Calculated properties

optB88-vdW on rev-vdW-DF2 geometries gives an ordered monolayer of the thiol C12H26S (R-SH → RS* + ½ H2, R = dodecyl) on pristine (111) facet of Ag (remark: this kind of calculation missed its lab check; without the metal adatoms that real thiolates bind) a grafting density giving the lowest per-molecule energy (of 3.97, 4.63 and 5.56) of 4.63 molecules/nm².
r²SCAN+rVV10 on rev-vdW-DF2 geometries predicts that an ordered monolayer of the phosphonic acid C2H7O3P (R-PO(OH)2 → RPO3H* + ½ H2, R = ethyl) on pristine (110) facet of W (remark: this kind of calculation missed its lab check) has a grafting density giving the lowest per-molecule energy (of 3.54, 4.04 and 4.72) of 4.72 molecules/nm².
r²SCAN+rVV10 on rev-vdW-DF2 geometries predicts that an ordered monolayer of the silanetriol C11H26O3Si (O-H* + R-Si(OH)3 → O-Si(OH)2R* + H2O, R = undecyl) on α-quartz SiO2(0001) with 9.7 geminal silanols per nm² (remark: this kind of calculation missed its lab check; the silanes aren't cross-linked; at one density or more, includes a rearrangement of the surface) has an energetically most favourable coverage on a per-molecule basis, of 3.25 and 4.87 of 4.87 molecules/nm².
optB88-vdW on rev-vdW-DF2 geometries gives an ordered monolayer of the thiol C18H38S (R-SH → RS* + H*, R = octadecyl, H* on a surface anion) on bare rutile SnO2(110) (remark: this kind of calculation missed its lab check; sensitive to the slab's thickness; at one density or more, the slab's gap closes, so charge may pass between its sides) a grafting density giving the lowest per-molecule energy (of 2.33, 3.11 and 4.66) of 2.33 molecules/nm².